Calculated properties

| Formula | Symmetry | Case | Theory | Result |
|---|---|---|---|---|
| TaAl | R-3m | (11-20) surface, 5.8 Å film | DFT (PBE) | density of states N(E) averaged over approximately E_F ± 0.2 eV 0.810 states/eV per atom |
| CoCu2 | - | (0001)-oriented slab, slab thickness ca. 13 Å, Miller indices {111} referred to the underlying cubic lattice | DFT (PBE) | density of states N(E) averaged over approximately E_F ± 0.2 eV 0.889 states/eV per atom; spin polarisation of the electronic states near the Fermi level -62.05 %; largest atomic spin magnetic moment 1.699 Bohr magnetons |